* LiYF4 in P4/mmm: TASK electron effective mass 2.61 mₑ
* monoclinic K2SCl6 in C2/m: r2SCAN+rVV10 (remark: doubtful) electron effective mass 0.50 mₑ
* tetragonal In5AgS4Se4 in P-42m: EV93 electron effective mass 0.21 mₑ
* monoclinic Sn3Ge3S2Te4 in Cm: optPBE-vdW (remark: doubtful) electron effective mass 0.25 mₑ
* rhombohedral SrSiF in R-3m: r²SCAN electron effective mass 0.29 mₑ
* rhombohedral In2BiRbI6 in R3: r²SCAN electron effective mass 1.47 mₑ
* orthorhombic MgCaSrP2 in Cmc2_1: r²SCAN electron effective mass 0.37 mₑ
* rhombohedral BiCsSTe in R3m: PBEsol+D3(BJ) electron effective mass 0.16 mₑ
* rhombohedral Al5B2P2As5 in R3m: GGA-PBEsol electron effective mass 0.26 mₑ
* monoclinic SnPbSr2O6 in P2_1/c: MS1 electron effective mass 0.48 mₑ
* monoclinic ordered NaGaTe0.5Se1.5 in C2: GGA-PBEsol electron effective mass 0.20 mₑ
* cubic PbOsTaLi in F-43m: SCAN (remark: doubtful) electron effective mass 0.49 mₑ
* hexagonal ScHAt2 in P6_3/mmc: r2SCAN+D3(BJ) electron effective mass 0.90 mₑ
* monoclinic PtSn2SeS5 in Cm: r2SCAN+rVV10 electron effective mass 0.57 mₑ
* RbAgTe in P63/mmc: GAM electron effective mass 0.07 mₑ
* tetragonal Li2RbF3 in I4/mmm: r2SCAN-L electron effective mass 0.59 mₑ